ZrMoCS (P-6m2), P substituting for S (next to 6 Mo), 25% P by rev-vdW-DF2 => N(E) within ~0.4 eV of E<sub>F</sub> 0.475 states/eV per atom